Calculated properties

Crystal, Symmetry, Case, Functional, Calculated band gap [eV], lab value
GeTa3C3Sn, Amm2, -, DFT (LDA), 0.00, -
Au4AgSn3, Pmm2, -, DFT-HSE06, 0.00, -
ZrNbO4F, P222_1, -, DD-r2SCANH, 5.78, -
Nb2O2IBr3, P1, -, HISS, 2.14, -
Mg2Zn6S5Se3, P3m1, cell parameters taken from Cd2Zn6S5Se3, DFT-HSE06, 2.68, -
In4NAs2Sb, I-4, -, DFT-HSE06, 0.00, -
PdSnTe4, C2/m, cell parameters taken from PdSnSe4, DFT (LDA), 0.00, -
Nb2MoRu, Fm-3m, -, DFT-HSE06, 0.00, -
ε-molybdenum trioxide, -, -, MS-B86bl, 2.21, MoO3 (Pnma): optical gap 3.05 eV
Cu2InGaS4, I-4, "uniaxial strain ∥ [110]: +1.5%, transverse dimensions constant", DFT-HSE06, 1.66, -
V2Rh, Fd-3m, cell parameters taken from Fe2Rh, DFT-HSE06, 0.00, -
YSc3Ag4, Im-3m, -, vdW-DF-cx, 0.00, -